First-principles data

compound, space group, method, remark, formation energy [eV/atom]
ordered AlSe0.5S0.5, No. 10, PBEsol, -, -0.69
GaB4P4Sb, No. 44, revTPSS, doubtful: it includes the strain energy of another functional's geometry, -0.06
Sb3S4, No. 176, r2SCAN+SOC, doubtful: it includes the strain energy of another functional's geometry, -0.06
ZnGaAlSe2TeS, P1, PET-OMAD-S+D3(BJ) (machine-learned potential), -, -0.63
RuCuZn2, P4/mmm, PET-OMAD-S (machine-learned potential), -, -0.12
NbWPt6, P4/mmm, MACE-MPA-0 (machine-learned potential), -, -0.28
CuPt2, No. 227, PBEsol, -, 0.28
Ga2ZnW, No. 119, PBEsol, -, 0.02
Rb2MgCdF6, Fm-3m, SevenNet-l3i5+D3(BJ) (machine-learned potential), -, -2.96
Sn2Fe5Si, No. 65, r2SCAN, not the ground state; doubtful: it relaxed to a cell whose proportions differ from the given one's by over 8%, 0.28
Pt3Co4Nb2, No. 164, LDA, doubtful, -0.21
Pt2Zr, No. 71, AM05, doubtful: it includes the strain energy of another functional's geometry, -0.98